crystal; space group; case; theory; result
rhombohedral NaScS2 (sodium scandium sulfide); R-3m; +3% uniaxial deformation along [11-20]; DFT-HSE06; calculated Eg^dir 3.468 eV
monoclinic ordered Mo0.75W0.25O3; Cm; -; GW (G0W0 from HSE06); calculated energy band gap 3.50 eV
tetragonal Pb4HgSeTe4; I4/mmm; -; DFT-PBEsol; "lowest optical-branch frequency at the BZ center (negative for an imaginary mode) -54.86 cm⁻¹; reflectance at 589 nm 65.87 %; imaginary refractive index (589 nm) 4.734; n(193 nm) 1.406; imaginary refractive index (193 nm) 1.597"
Sc6Fe3Zn3BC2; C2/m; -; N12; calculated energy band gap 0.00 eV